Calculations on substitutional F on the O site in rutile (titanium dioxide) (charge 0, spin 1/2, about Cs symmetry, nucleus: Ti with 6 O at 1.91 to 2.03 Å, 3.54 Å from the atom with the most spin) with r2SCAN on HSE06 geometries (remark: not checked against measurements) yield a C$_{Q}$(⁴⁷Ti) of -15.1 MHz.